RbCN (Pmmn, #59) by r2SCAN -> enthalpy of formation -0.4 eV/atom [expt.: RbCN (Fm-3m): formation enthalpy -117 kJ/mol (298.15 K)]
Sr₂CaC₃S (P2₁, #4) by BEEF-vdW -> enthalpy of formation -0.7 eV/atom
silicon diphosphide (SiP₂) (Pnnm, #58) by r2SCAN -> enthalpy of formation -0.1 eV/atom
AgNO2 (Imm2) by r²SCAN+rVV10 -> enthalpy of formation -0.2 eV/atom [expt.: formation enthalpy -10.77 kcal/mol (298 K)]
Al₆B₁₉O₃₀N₅ (R3m, #160) by r2SCAN -> enthalpy of formation -2.6 eV/atom
Tl₂SiP₂ (Ibam, #72) by r²SCAN+rVV10 -> enthalpy of formation 0.0 eV/atom
Cu₂ZnGa (P-3m1, #164) by r2SCAN -> enthalpy of formation -0.1 eV/atom
K₂Na₂BaSb₂ (R3m, #160) by r²SCAN+rVV10 -> enthalpy of formation -0.7 eV/atom